Au1 In4 Pd1 (#123) by DFT (PBEsol) -> calculated band gap 0.00 eV